Simulation summary

At the ωB97M-V//ωB97X-D3(BJ) level, the reactant complex of the gas-phase oxidative addition Ir(hfac)(CO) + CH3CH2I → Ir(C2H5)(hfac)I(CO) (singlet; hfac: hexafluoroacetylacetonate) (remark: not checked against measurements) shows an enthalpy at 298 K relative to the separated reactants of -163.7 kJ/mol.

At the PBE0-D3(BJ)//ωB97X-D3(BJ) level, the reactant complex of the gas-phase ligand exchange Sc(C2H5)Cl2 + Zn(C2H5)2 → Sc(C2H5)2Cl + Zn(C2H5)Cl (singlet) (remark: not checked against measurements) shows an enthalpy at 298 K relative to the separated reactants of -122.6 kJ/mol.

At the r2SCAN-D4//ωB97X-D3(BJ) level, the product complex of the gas-phase protolysis RuOF4 + (CH3)2NNH2 → RuO(CH3N(CH3)NH)F3 + HF (singlet) (remark: not checked against measurements) shows an enthalpy at 298 K relative to the separated reactants of -137.3 kJ/mol.

At the ωB97M-V//ωB97X-D3(BJ) level, the prereaction complex for the ligand exchange RuHCl(CO)3(g) + BH3(g) → RuH2(CO)3(g) + BH2Cl(g) (singlet) (remark: not checked against measurements) shows an enthalpy at 298 K relative to the separated reactants of -64.2 kJ/mol.